Computed values

GGA-PBEsol run on Mg4ZnCdS6 (space group C2/m, monoclinic), at 10 GPa finished: theoretical direct band gap = 1.691 eV
HSE12s run on SrZrTeO6 (space group P312, trigonal) finished: theoretical direct band gap = 4.967 eV
PBE0@PBE run on alpha-BeSO4, at 1.5 GPa finished: theoretical direct band gap = 10.25 eV
sX-LDA run on BaCu2O2 (space group I41/amd, tetragonal) finished: theoretical direct band gap = 2.982 eV
B1WC run on Al2PSb (space group Pmn21, orthorhombic) finished: theoretical direct band gap = 1.289 eV
TASK run on YGaAl3N5 (space group Imm2, orthorhombic), lattice fixed to that of InGaAl3N5 finished: theoretical direct band gap = 3.277 eV
HSE run on Zn4SeS2Te (space group I-4, tetragonal), (100) plane strained biaxially by +2%, remaining dimensions unchanged finished: theoretical direct band gap = 2.414 eV
HSE run on HfSH2 (space group I4mm, tetragonal) finished: theoretical direct band gap = 1.810 eV
DD-r2SCANH run on Ca2AlTaO6 (space group R-3) finished: theoretical direct band gap = 7.012 eV
HSE run on Mg2CdZnO4 (space group R-3m), at 10 GPa finished: theoretical direct band gap = 3.709 eV
r²SCAN run on LaInF6 (space group Fm-3m, cubic), biaxially strained by +1% in the (001) plane finished: theoretical direct band gap = 6.853 eV
HISS run on Sc2TeSeH2 (space group P-6m2, hexagonal) finished: theoretical direct band gap = 1.708 eV
TM run on MgHfIrGa (space group F-43m, cubic) finished: theoretical direct band gap = 1.253 eV
SCAN run on Li2CdGeSe2Te2 (space group Fmm2, orthorhombic), biaxially strained by +1% in the (010) plane finished: theoretical direct band gap = 0.840 eV
HSE run on stannite Cu2CdSiTe4 (space group I-42m, tetragonal) finished: theoretical direct band gap = 1.278 eV
DD-RSH-CAM run on CuAlSnSe4 (space group I-4, tetragonal), biaxially strained by +2% in the (001) plane finished: theoretical direct band gap = 2.240 eV